Calculated properties

Crystal	Symmetry	Case	Functional	Remark	Average electron effective mass [mₑ]
hexagonal ZnWN2	P6_3/mmc	-	mBEEF	-	0.45
trigonal SbTeCl	P3m1	-	LDA (VWN)	-	0.16
monoclinic Cs2BaCd2O4	C2/m	-	r²SCAN	-	0.41
monoclinic ordered In0.1Ga0.1Al0.8As0.8Sb0.2	Pm	-	LAK	-	0.12
trigonal Sn2NiF6	P-3	-	r²SCAN	-	2.21
monoclinic YGaI4	C2/m	2D sheet, 3 layers	r2SCAN+rVV10	doubtful: the result may have an error that comes from the set-up or the analysis	0.69
monoclinic BaZrWN4	P2_1/m	-	r2SCAN+SOC	-	1.08
monoclinic Ca2HgBr6	C2/m	2D sheet, 1 layer	r2SCAN+D3(BJ)-ATM	-	0.86